Computed values

Y₂PtAg [Pmc2₁] by r2SCAN → DOS(EF) 0.59 per eV per atom
Cu₂Zn₈Ga [C2/m] by r2SCAN → DOS(EF) 0.19 per eV per atom
Mn₄RhS₈ [C2/m] by r2SCAN → DOS(EF) 0.10 per eV per atom
Cs₃KCd₂F₉ [P3̄m1] by r2SCAN → DOS(EF) 0.27 per eV per atom
Ba₂Au₄In₃Ge [P4̄m2] by r2SCAN → DOS(EF) 0.55 per eV per atom
InSn₂Se₃ [I4/mmm] by r2SCAN+rVV10 → DOS(EF) 0.23 per eV per atom
NiMn₅S₈ [F4̄3m] by r2SCAN → DOS(EF) 0.30 per eV per atom
Ti₂AuO [Cmcm] by r2SCAN → DOS(EF) 0.64 per eV per atom
Cu₂MgSnSe₄ [P4̄2m] by r2SCAN → DOS(EF) 0.039 per eV per atom
YPd₄Zn₈ [I4/mmm] by r2SCAN → DOS(EF) 0.44 per eV per atom
Y₂Co₂In [C2/c] by r2SCAN → DOS(EF) 0.83 per eV per atom
Y₄GeAsTe₂ [P2/m] by r2SCAN+rVV10 → DOS(EF) 0.26 per eV per atom
HfTa2Ga4 [I4/mmm] by r2SCAN → DOS(EF) 0.22 per eV per atom
NiRhAl₂ [P4/mmm] by r2SCAN → DOS(EF) 0.39 per eV per atom
La2Rh2Pd [Immm] by r2SCAN → DOS(EF) 0.34 per eV per atom
Ba₂Sr₆Ir [Fm3̄m] by r2SCAN → DOS(EF) 0.81 per eV per atom
FrAmPo2 [R-3m] by r2SCAN+rVV10 → DOS(EF) 0.84 per eV per atom
Ni₂RhP [Cmcm] by r2SCAN → DOS(EF) 0.64 per eV per atom
V₅Re₄ [I4/mmm] by r2SCAN → DOS(EF) 0.48 per eV per atom
Ti6CoPd5 [C2/m] by r2SCAN → DOS(EF) 0.89 per eV per atom
MnCu₄Ga [Cmmm] by r2SCAN → DOS(EF) 0.28 per eV per atom
LaRhBi [P-62m] by r2SCAN → DOS(EF) 0.44 per eV per atom
RbMnNpS4 [P21/m] by r2SCAN+rVV10 → DOS(EF) 0.13 per eV per atom
TaNb₂Mo [I4/mmm] by r2SCAN → DOS(EF) 1.07 per eV per atom